{"formula": "Rb3K3Cd6AsP5", "sg": "P31m", "xc": "PBEsol", "energy of mixing from RbKCd2P2 and RbKCd2As2 in the P-3m1 structure [meV/atom]": 1.026}
{"formula": "La4Ti2N4Te3S", "sg": "Amm2", "xc": "HSE06", "energy of formation [eV per atom]": -1.78}
{"formula": "Nb2GaN", "sg": "P63/mmc", "case": "neutral Nb-on-Ga antisite, 32-atom cell", "xc": "PBEsol", "mean outward shift of the defect site's first shell of neighbours [Å]": 0.024, "largest shift of a host atom [Å]": 0.093}
{"formula": "Ni3Au2CuSn6", "sg": "P-3m1", "xc": "PBEsol", "density of states within about 0.4 eV of the Fermi level [states/eV per atom]": 0.428, "shear modulus (Hill average) [GPa]": 40.90, "Young's modulus (Hill average) [GPa]": 109.4, "elastic constant C11 [GPa]": 152.1, "elastic constant C12 [GPa]": 96.18, "elastic constant C13 [GPa]": 84.82}
{"formula": "La5SiTe4", "sg": "I4/m", "xc": "r2SCAN+SOC", "density of states within about 0.4 eV of the Fermi level [states/eV per atom]": 0.540}
{"formula": "Pt3SO3", "sg": "R-3c", "xc": "SevenNet-l3i5 (machine-learned potential)", "shear modulus (Hill average) [GPa]": 25.33, "Young's modulus (Hill average) [GPa]": 72.26, "highest zone-centre vibration of the computed cell [cm⁻¹]": 563.6, "Poisson's ratio (Hill average)": 0.426, "longitudinal speed of sound in a polycrystal [km/s]": 4.224, "transverse speed of sound in a polycrystal [km/s]": 1.513}
{"formula": "ordered In0.25Al0.75As0.75Sb0.25", "sg": "R3m", "xc": "r2SCAN", "energy of formation [eV per atom]": -0.44}
{"formula": "Ag5Sn", "sg": "C2/m", "xc": "PET-OMat-S (machine-learned potential)", "shear modulus (Hill average) [GPa]": 15.51, "Young's modulus (Hill average) [GPa]": 43.71, "Poisson's ratio (Hill average)": 0.409, "longitudinal speed of sound in a polycrystal [km/s]": 3.232, "transverse speed of sound in a polycrystal [km/s]": 1.267, "elastic Debye temperature [K]": 160.6}
{"formula": "TiNb(110) surface", "sg": "P4/nmm", "case": "film 9.2 angstroms in thickness", "xc": "PET-OMat-S (machine-learned potential)", "surface energy [J/m²]": 1.66}
{"formula": "Cs2PtHgBr6", "sg": "I4/mmm", "xc": "PET-OMat-S (machine-learned potential)", "volume [Å³ per atom]": 37.3}
{"formula": "MgY3Sc3Se8", "sg": "R-3m", "case": "neutral V_Y, periodic cell with 30 atoms", "xc": "r2SCAN+D3(BJ)-ATM", "density of states within about 0.4 eV of the Fermi level [states/eV per atom]": 0.273}
{"formula": "W3SiO8", "sg": "C222", "xc": "r2SCAN", "energy of formation [eV per atom]": -2.05}
{"formula": "MgFe6Ge4(10-11) surface", "sg": "R-3m", "case": "film 4.2 angstroms in thickness", "xc": "r2SCAN", "net moment [μB per atom]": 1.48}
{"formula": "Rb2ReBr6", "sg": "Fm-3m", "case": "neutral V_Br, periodic cell with 36 atoms", "xc": "r2SCAN", "remark": "not the ground state", "mean outward shift of the defect site's first shell of neighbours [Å]": -0.031, "largest shift of a host atom [Å]": 0.227}
{"formula": "TaIrZn2", "sg": "F-43m", "xc": "r2SCAN+SOC", "remark": "doubtful: the gap is so narrow that the bands may be inverted", "hole mass (harmonic mean over directions) [m_e]": 0.645}
{"formula": "NaLiZnTe2", "sg": "P3m1", "xc": "PBEsol", "hole mass (harmonic mean over directions) [m_e]": 0.363, "shear modulus (Hill average) [GPa]": 14.54, "Young's modulus (Hill average) [GPa]": 37.10, "elastic constant C11 [GPa]": 57.25, "elastic constant C12 [GPa]": 21.95}
{"formula": "RaCoO6At", "sg": "P312", "case": "neutral At_i, 27-atom supercell, elemental reference states", "xc": "HSE06", "remark": "doubtful: it includes the strain energy of another functional's geometry", "defect formation energy [eV]": 4.58}
{"formula": "La2RuPd(110) surface", "sg": "Fm-3m", "case": "film 5.0 angstroms in thickness", "xc": "r2SCAN", "mean distance to the nearest neighbour [Å]": 2.598, "distance between the film's outermost nuclei [Å]": 2.866, "shortest distance between two atoms [Å]": 2.525}
{"formula": "Zn₃BeTe₄", "sg": "P3m1, No. 156", "case": "substitutional Ag impurity at the Be site, 1 in 4", "xc": "HSE06", "calculated widest gap near the Fermi level [eV]": 2.209, "calculated gap between filled and empty levels [eV]": 0.000}
{"formula": "Fe2Co3(0001) surface", "sg": "R-3m", "case": "film 8.1 angstroms in thickness", "xc": "HSE06", "net moment [μB per atom]": 2.39}
{"formula": "Ga2Al2BP5", "sg": "Cm", "xc": "r2SCAN", "hole mass (harmonic mean over directions) [m_e]": 0.290, "median energy of the optical transitions [eV]": 5.133, "energy of mixing from Ga2Al3P5 and Ga2B3P5 in the Cm structure [meV/atom]": 59.73}
{"formula": "Mg11PbNb4Ir16", "sg": "I4/mmm", "xc": "r2SCAN", "density of states within about 0.4 eV of the Fermi level [states/eV per atom]": 0.179}
{"formula": "TaPd5Al4(110) surface", "sg": "P4/mmm", "case": "film 4.2 angstroms in thickness", "xc": "PBEsol", "remark": "doubtful", "density of states within about 0.2 eV of the Fermi level [states/eV per atom]": 0.492}
{"formula": "NiSe", "sg": "P-3m1", "case": "two-dimensional (2D) nanosheet, 4 ML", "xc": "LDA", "density of states within about 0.2 eV of the Fermi level [states/eV per atom]": 0.860}
{"formula": "LiCaAs(001) surface", "sg": "P4/nmm", "case": "film 13.7 angstroms in thickness", "xc": "HSE06", "electron affinity [eV]": 1.39}
{"formula": "PdAl", "sg": "P2_13", "xc": "r2SCAN+SOC", "density of states within about 0.4 eV of the Fermi level [states/eV per atom]": 0.260}
{"formula": "MgSnBi2(110) surface", "sg": "I-42d", "case": "film 14.2 angstroms in thickness", "xc": "rev-vdW-DF2", "electron affinity [eV]": 4.38}
{"formula": "Y2PdGa7", "sg": "P-4m2", "xc": "HSE06", "density of states within about 0.4 eV of the Fermi level [states/eV per atom]": 0.248}
{"formula": "Ti4CuGaN2", "sg": "P-6m2", "xc": "rMS-RPBEl", "density of states within about 0.4 eV of the Fermi level [states/eV per atom]": 0.531}
{"formula": "YZr3N4", "sg": "Pm-3m", "case": "neutral V_N (next to 6 Zr), 32-atom supercell, elemental reference states", "xc": "r2SCAN", "remark": "doubtful", "defect formation energy [eV]": 3.65}
{"formula": "AgAuS2", "sg": "P21/c", "case": "neutral Ag vacancy, 32-atom cell", "xc": "HSE06", "calculated widest gap near the Fermi level [eV]": 0.783, "calculated gap between filled and empty levels [eV]": 0.000}
{"formula": "21R-SiC", "case": "Bi_Si (site 2 of 7), dopant: Bi, 14.3%", "xc": "MGGAC", "net spin moment of the cell [μB]": 1.003, "largest spin moment on one atom [μB]": 0.394}